Simulation summary

With transition-state theory on r2SCAN+rVV10 (no better than guessing on published processes), we obtain for the initial uptake of isopropoxodimethylaluminium after the inhibitor acetic acid (100 Pa; a layer with a one-molecule gap in each cell wherever it stays) on clean (0001) surface of ruthenium in comparison with amorphous Al2O3 bearing 7.2 OH per square nanometer (precursor pressure at the surface 10 Pa) (remark: this method missed its lab check on sticking probabilities; first steps on ideal surfaces, not a film's selectivity; one patch of a glass that a learned potential made; the limits are for a further step that takes 1 s or no time; the slab has a lower form; this approach missed its lab check on selectivity; uptake on Al2O3 may be too low; uptake on Ru(0001) may be too low) a lower estimate of log10 of the relative uptake rate, Ru(0001) vs. Al2O3, at T = 150 °C of 0.0, a lower estimate of log10 of the relative uptake rate, Ru(0001) vs. Al2O3, at T = 350 °C of 4.0, an upper bound on log10 of the uptake-rate ratio, Ru(0001) to Al2O3, at 150 °C of 7.1 and an upper bound on log10 of the uptake-rate ratio, Ru(0001) to Al2O3, at 350 °C of 6.2.